First-principles data

TlCu2O4 (C2/c, No. 15) | r2SCAN | separation of the two highest valence bands in the VBM spin channel: 0.93 eV
MnTiO4 (P21/c) | r²SCAN+U | separation of the two highest valence bands in the VBM spin channel: 0.20 eV
FrMnF3 (Pm-3m, No. 221) | r²SCAN+U | separation of the two highest valence bands in the VBM spin channel: 0.00 eV
Rb2HgAuCl6 (C2/m) | r²SCAN+rVV10 | separation of the two highest valence bands in the VBM spin channel: 1.46 eV
Rb4MnBr7 (C2/m, No. 12) | r²SCAN+U+rVV10 | separation of the two highest valence bands in the VBM spin channel: 0.00 eV
LiNd2FeO6 (R-3) | r²SCAN+U | separation of the two highest valence bands in the VBM spin channel: 0.15 eV
NbVO4 (C2/c, No. 15) | r²SCAN+U | separation of the two highest valence bands in the VBM spin channel: 0.10 eV
EuSbF8 (P21/m) | r2SCAN | separation of the two highest valence bands in the VBM spin channel: 0.00 eV | ΔE to VB top of opposite spin: 0.98 eV
CuP2O6 (copper(II) metaphosphate) (C2/c, No. 15) | r2SCAN | separation of the two highest valence bands in the VBM spin channel: 0.56 eV
MnSeO4 (manganese(II) selenate) (Cmcm, No. 63) | r²SCAN+U | separation of the two highest valence bands in the VBM spin channel: 0.40 eV
FrNiI3 (P63/mmc, No. 194) | r²SCAN+U+rVV10 | separation of the two highest valence bands in the VBM spin channel: 0.04 eV
Y4MnS7 (Cm, No. 8) | r2SCAN | separation of the two highest valence bands in the VBM spin channel: 0.12 eV
SrMnN2 (Cmce, No. 64) | r2SCAN | separation of the two highest valence bands in the VBM spin channel: 0.32 eV
Ag2NiCr2S6 (C2/m) | r2SCAN | separation of the two highest valence bands in the VBM spin channel: 0.04 eV
La4FeGa3O12 (P-1, No. 2) | r²SCAN+U | separation of the two highest valence bands in the VBM spin channel: 0.00 eV
Rb2BaPu3O12 (R-3m) | r2SCAN | separation of the two highest valence bands in the VBM spin channel: 0.37 eV
FeNbO4 (iron orthoniobate) (Pnc2, No. 30) | r²SCAN+U | separation of the two highest valence bands in the VBM spin channel: 0.20 eV
Tl2YNpSe4 (P2/m, No. 10) | r²SCAN+rVV10 | separation of the two highest valence bands in the VBM spin channel: 0.30 eV
Na3Ba2UO6 (C2/m, No. 12) | r²SCAN+U | separation of the two highest valence bands in the VBM spin channel: 1.35 eV | ΔE to VB top of opposite spin: 1.33 eV
CsPuBS4 (P-1, No. 2) | r2SCAN | separation of the two highest valence bands in the VBM spin channel: 0.12 eV
La2CuTiO6 (P21/c) | r2SCAN | separation of the two highest valence bands in the VBM spin channel: 0.00 eV
RbCuFe2Cl8 (C2/m, No. 12) | r²SCAN+U+rVV10 | separation of the two highest valence bands in the VBM spin channel: 0.06 eV
Mn2Ta2O7 (C2/m, No. 12) | r²SCAN+U | separation of the two highest valence bands in the VBM spin channel: 0.00 eV
TlMgMnCl5 (C2/c) | r²SCAN+U+rVV10 | separation of the two highest valence bands in the VBM spin channel: 0.02 eV